Within LAK on r2SCAN geometries, an O atom (bonded to 2 In, 1 Ga and 1 Zn; 2.74 Å from the defect) at an O vacancy (charge +2; the missing O was bonded to 1 In, 1 Ga and 1 Zn; nearest metals In at 2.2 Å, Zn at 2.7 Å, Ga at 2.8 Å, Zn at 3.0 Å and Zn at 3.2 Å) in InGaZnO<sub>4</sub> (amorphous, low density, 5.24 g/cm³) (remark: such values missed their lab check; a learned potential made the glass) is found to have a ¹⁷O quadrupolar coupling constant C_Q of 3.14 MHz.